Within r²SCAN, TlSc31O32(O2)16 (space group No. 8) is found to have a crystallographic density Dx of 4.27 g cm⁻³, an energy above the lowest-energy combination of other phases of 83 meV per atom and a cohesive energy of the solid of 6.27 eV per atom.
Within r2SCAN+rVV10, AgInGeSe4 (space group No. 82) is found to have a crystallographic density Dx of 5.59 g cm⁻³, an energy above the lowest-energy combination of other phases of -16 meV per atom and a cohesive energy of the solid of 3.39 eV per atom.
YMn2C2 (space group No. 70) was studied in r²SCAN, where its crystallographic density Dx equals 6.21 g cm⁻³, its energy above the lowest-energy combination of other phases equals 73 meV per atom, its cohesive energy of the solid equals 5.39 eV per atom and its total DOS at the Fermi energy equals 0.40 per eV per atom.
BaZn2O3 (space group No. 71) was studied in r2SCAN+rVV10, where its crystallographic density Dx equals 6.67 g cm⁻³, its energy above the lowest-energy combination of other phases equals 8 meV per atom and its cohesive energy of the solid equals 4.45 eV per atom.